First-principles data

With DFT (PBE), we obtain for the point defect Nb_Co⁰ in cubic Laves phase NbCo2 (24-atom cell, Nb-rich growth conditions) a defect formation energy of 0.43 eV.